Simulation summary

Task: estimate the HSE06 hybrid DFT result for a pair made of a substitutional La impurity at the Hf site and a substitutional W impurity at the Hf site in monoclinic HfO2 (charge -2, spin 3/2, about C1 symmetry, nucleus: Hf with 7 O at 2.04 to 2.23 Å, 3.35 Å from the atom with the most spin) (remark: hardly checked against measurements for such a metal; the isotropic part lacks core polarization).
Answer: isotropic hyperfine coupling constant of ¹⁷⁷Hf 4.69 MHz and dipolar ¹⁷⁷Hf hyperfine coupling constant T (A∥ = a_iso + 2T) -0.13 MHz

Task: estimate the r2SCAN on HSE06 geometries result for a pair made of a substitutional N impurity at the O site and a missing O atom in ordered Hf0.5Zr0.5O2 (#7) (polar orthorhombic phase, Hf and Zr in alternate (001) planes, charge 0, spin 1/2, on the O site with 1 Hf and 2 Zr at a mean 2.11 Å and the O site with 2 Hf and 2 Zr at a mean 2.19 Å, about C1 symmetry, nucleus: Hf with 6 O at 2.06 to 2.27 Å and 1 N at 2.15 Å, 6.39 Å from the atom with the most spin) (remark: the isotropic part lacks core polarization).
Answer: isotropic hyperfine coupling constant of ¹⁷⁷Hf 25.9 MHz and dipolar ¹⁷⁷Hf hyperfine coupling constant T (A∥ = a_iso + 2T) 0.93 MHz